According to r2SCAN, a Zn atom (bonded to 4 O at 1.97 to 2.15 Å) in amorphous In-Zn-O with In:Zn = 1:1 (pristine, quenched model 6) (remark: such values missed their lab check; a learned potential made the glass) has a nuclear quadrupole coupling constant C_Q of ⁶⁷Zn of 21.6 MHz and a quadrupole asymmetry parameter η of 0.82. According to r2SCAN ΔSCF, an O atom (bonded to 4 Hf at 2.09 to 2.48 Å; 2.5 Å from the defect's centre; 4.2 Å into the monoclinic HfO2(010) from the electrode's outer plane) at an O vacancy (4.4 Å into the monoclinic HfO2(010) from the electrode's outer plane) in a stack of m-phase HfO$_{2}$(010) film between TiN(001) contacts (remark: atoms' shifts narrowly missed their lab check; one small model of the interface; the stack has a lower, rebuilt form) has an O 1s core-level shift relative to the same atom in the defect-free structure of 0.14 eV.